DFT results

As₂Cu₃KRb₂ (space group #166) was studied in PBEsol+D3(BJ), where its orientationally averaged effective hole mass (harmonic average) equals 1.010 m0.
Within r2SCAN, MgCd2Hg2Se5 (space group I-4m2) is found to have an orientationally averaged effective hole mass (harmonic average) of 0.192 m0.
C8H7NSe2 (space group P21) was studied in r²SCAN+D3(BJ), where its orientationally averaged effective hole mass (harmonic average) equals 4.522 m0.
CdCu₂SiTe₄ (space group #40) was studied in PBEsol+D3(BJ), where its orientationally averaged effective hole mass (harmonic average) equals 0.129 m0 and its energy relative to the ordered I4̄2m structure equals 25.97 meV per atom.
Within mTASK, Al₂SeTe (space group #186) is found to have an orientationally averaged effective hole mass (harmonic average) of 0.715 m0.
Cs₂H₅In (space group #123) (+2% uniaxial strain along [110]) was studied in TASK, where its orientationally averaged effective hole mass (harmonic average) equals 1.095 m0.
CdO₄SnZn (space group #51) (-2% uniaxial strain along [001]) was studied in r2SCAN (remark: doubtful), where its orientationally averaged effective hole mass (harmonic average) equals 3.212 m0.
La₂NbO₈Ta (space group #5) was studied in vdW-DF-C09, where its orientationally averaged effective hole mass (harmonic average) equals 1.998 m0.
Within r2SCAN, ScGa2AlN4 (space group Pm) (+2.25% shear strain between [100] and [010]) (remark: doubtful) is found to have an orientationally averaged effective hole mass (harmonic average) of 0.702 m0.
Al₄GaN₅ (space group #82) was studied in mBJ, where its orientationally averaged effective hole mass (harmonic average) equals 0.730 m0.
AgGaS2 (space group P3m1) (+3% uniaxial strain along [11-20], other dimensions held) was studied in GLLB-SC, where its orientationally averaged effective hole mass (harmonic average) equals 0.643 m0.
Within r2SCAN, As₄Ni₃PtTi₃ (space group #8) is found to have an orientationally averaged effective hole mass (harmonic average) of 1.159 m0.
C₁₆H₄F₁₀N₄ (space group #2) (at 2 GPa) was studied in r²SCAN+rVV10 (remark: doubtful), where its orientationally averaged effective hole mass (harmonic average) equals 2.154 m0.
Within TASK, Rb2AgCoCl6 (space group P-3m1) (remark: doubtful) is found to have an orientationally averaged effective hole mass (harmonic average) of 3.510 m0.
Within rSCAN, MgPb₃S₄ (space group #12) is found to have an orientationally averaged effective hole mass (harmonic average) of 0.245 m0.
Within r²SCAN+D4, C₆H₈S₄ (space group #1) (at 4 GPa) is found to have an orientationally averaged effective hole mass (harmonic average) of 2.350 m0.